Crystal  System  Method  Remark  Average length of the bonds undergoing the stretching vibration [Å]  Cartesian IFC between the bonded atoms in the bond direction [eV/Å²]  Hydrogen-bonded H···O separation [Å]
a-SiO2 (4.1 OH/nm²)  band of the O-H stretch of hydrogen-bonded OH bonded to Si (the higher in wavenumber of 2 such; one mode per cell) at the reacting site after the step O-H* + Si(nPr)(OMe)3 → O-Si(OMe)3* + C3H8, cell covering 1.5 square nanometres  r2SCAN+rVV10  one small patch, and a learned potential made the glass; the product may have lower forms  0.978  41.6  1.81